Calculated properties

trigonal ordered NbSnS3.5Se0.5 (space group P3m1) was studied in PBEsol+DMFT, where its largest lasting moment of a d shell in the paramagnet equals 0.248 μB, its largest instantaneous moment of a d shell equals 1.690 μB and its mass enhancement of the quasiparticles equals 1.172.